First-principles data

hydroxylated α-cristobalite SiO₂(101) (single silanols, 4.9 OH/nm²), band of the O-H stretch of hydrogen-bonded OH bonded to Si (one mode per cell) at the reacting site after the step O-H* + MoCl5 → O-MoCl4* + HCl, A_cell = 1.6 nm² by DFT (PBEsol) (remark: not checked against measurements; the product may have lower forms) → IR intensity per cell from the dynamic dipole normal to the surface 77 km/mol